First-principles data

compound & symmetry & case & functional & −ΔE$_{rxn}$ for N$_{2}$ uptake [eV per molecule] & first-step N$_{2}$ uptake by mass [%] \\
\hline
cubic Sr$_{8}$Al$_{7}$ & P2$_{1}$3 & species: N2 & r2SCAN & 5.47 & 11 \\
cubic PdCu$_{3}$Ga$_{8}$ & Pm$\bar{3}$m & species: N2 & r2SCAN & 2.48 & 5.7 \\